| crystal | case | functional | remark | result |
|---|---|---|---|---|
| (101)-oriented α-cristobalite SiO2 with 4.9 single surface silanol groups per square nanometer | etch step (*O)3Si(CH3) + HCl(g) → (*O)3SiCl + CH4(g) (HCl replacing CH3), 1.63 nm² surface cell | r2SCAN+rVV10 | this method missed its lab check on barriers | activation barrier (from the adsorbed state) 1.94 eV; transition-state energy (relative to the separated reactants) 1.54 eV; reverse barrier (from the adsorbed products) 2.54 eV |
| H-terminated Si(001)-(2×1) except at the reaction site | reaction NH3(g) → NH2* + H* (dissociative adsorption) at neighbouring atoms of two dimers in one row (bare Si and bare Si), 2.36 nm² surface cell | ωB97M-V//r2SCAN+rVV10 | r2SCAN+rVV10 missed its lab check on barriers | activation barrier (from the adsorbed state) 0.62 eV; transition-state energy (relative to the separated reactants) -1.03 eV; reverse barrier 1.86 eV |
| Si0.5Ge0.5(001)-(2×1) with H background coverage around the reaction site, fully strained to Si (−2.0%) | reaction Ge2H6(g) → GeH3* + GeH3* (dissociative adsorption) at the two atoms of one dimer (bare Ge and bare Ge), 2.36 nm² surface cell | RPBE//r2SCAN+rVV10 | r2SCAN+rVV10 missed its lab check on barriers; one random arrangement of the alloy | activation barrier (from the adsorbed state) 0.83 eV; transition-state energy (relative to the separated reactants) 1.12 eV; overall barrier (largest rise from any state to a later one) 1.12 eV |